Within r²SCAN, the zirconium iridium arsenide Zr6IrAs2 in #189 is found to have an EFG V_zz (As) of -0.78 ×10²¹ V/m², an asymmetry parameter of the electric field gradient at As of 0.00, an absolute value of eQV_zz/h at the arsenic nucleus of 5.83 MHz and a max. NQR freq. (As) of 2.91 MHz.
the rhodium vanadium germanide Rh2VGe in #59 was studied in r²SCAN, where its EFG V_zz (Ge) equals 0.30 ×10²¹ V/m², its asymmetry parameter of the electric field gradient at Ge equals 0.34, its absolute value of eQV_zz/h at the germanium nucleus equals 1.45 MHz and its max. NQR freq. (Ge) equals 0.239 MHz.
Within r²SCAN, the magnesium nickel germanide Mg3Ni2Ge2 in #57 is found to have an EFG V_zz (Ni) of 1.72 ×10²¹ V/m², an asymmetry parameter of the electric field gradient at Ni of 0.76, an absolute value of eQV_zz/h at the nickel nucleus of 6.72 MHz and a max. NQR freq. (Ni) of 3.67 MHz.
Within r²SCAN, Ca2Cu2Sn intermetallic in #15 is found to have an EFG V_zz (Ca) of 1.45 ×10²¹ V/m², an asymmetry parameter of the electric field gradient at Ca of 0.64, an absolute value of eQV_zz/h at the calcium nucleus of 1.43 MHz, a max. NQR freq. (Ca) of 0.293 MHz, an EFG V_zz (Cu) of 7.65 ×10²¹ V/m² and an asymmetry parameter of the electric field gradient at Cu of 0.05.